DFT results

According to ωB97X-D3(BJ), the reactant complex of the gas-phase ligand exchange TaH3Cp2 + AlH3 → TaH4Cp + AlH2Cp (singlet) has a molar entropy at 298 K and 1 bar referenced to the isolated reactants of -149.6 J/(mol K), an additional inter-reactant Ta–Al bond distance of 3.26 Å, a Mayer bond index of the additional Ta–Al bond joining the two reactants of 0.26, an additional inter-reactant H–Al bond distance of 1.76 Å, a Mayer bond index of the additional H–Al bond joining the two reactants of 0.32 and a Hirshfeld fragment charge (first reactant) of 0.33 e.